Calculated properties

[r2SCAN ΔSCF on r2SCAN+rVV10 geometries] hydroxylated wz-ZnO(0001) (5.6 μ-OH nm⁻²), O atom (bonded to H and C, and to Zn of the surface; accepting an H bond from O, donating an H bond to O) of intact adsorbed acetylacetone (enol), surface concentration Γ = 0.92 nm⁻² (remark: the slab has an unscreened polarization field; at best metastable, as a reacted form is lower; a bond of the surface opens): relaxation contribution to the O 1s chemical shift with respect to the substrate peak = 1.10 eV
[PBEsol ΔSCF on HSE06 geometries] a-Al2O3-coated a-SiO2, O atom (bonded to 3 Al at 1.71 to 1.84 Å; 2.3 Å from the defect's centre; 2.8 Å into the amorphous Al2O3 from the interface) at an O vacancy (charge +2; 2.6 Å into the amorphous Al2O3 from the interface) in a stack (remark: atoms' shifts narrowly missed their lab check; one small model of the interface): final-state component of the O 1s CLS vs. the same atom in the defect-free cell = -0.18 eV